{"formula": "UIr", "sg": "P2₁/c, monoclinic", "case": "+1.5% [010] uniaxial strain", "xc": "DFT-PBEsol", "maximum distance from U to its first-shell neighbors [Å]": 3.011, "⟨ε_⊥⟩ [%]": -0.511}
{"formula": "URuB₄", "sg": "Cmmm, orthorhombic", "case": "+1% [001] uniaxial strain", "xc": "DFT-r2SCAN", "maximum distance from U to its first-shell neighbors [Å]": 3.115, "⟨ε_⊥⟩ [%]": -0.235}
{"formula": "U2TlSe6", "sg": "Immm", "xc": "DFT-PBEsol", "maximum distance from U to its first-shell neighbors [Å]": 2.889}
{"formula": "CsUCuSe₃", "sg": "Cmcm, orthorhombic", "case": "biaxially strained by +1.5% in the (100) plane", "xc": "DFT-PBEsol", "maximum distance from U to its first-shell neighbors [Å]": 2.813, "ε_zz (z normal to the (100) plane) [%]": -0.495}